{"formula": "CdHg5Zn2S4Se4", "sg": "Amm2, orthorhombic", "xc": "PBEsol+D3(BJ)", "remark": "doubtful: it includes the strain energy of another functional's geometry", "excess enthalpy over a mechanical mixture of Pmm2 Cd3ZnS2Se2 and Pmm2 Hg3ZnS2Se2 [meV per atom]": 0.609}
{"formula": "CdHg2ZnS2Se2", "sg": "Pmm2, orthorhombic", "xc": "Stillinger-Weber (force field)", "excess enthalpy over a mechanical mixture of Pmm2 Cd3ZnS2Se2 and Pmm2 Hg3ZnS2Se2 [meV per atom]": -0.721}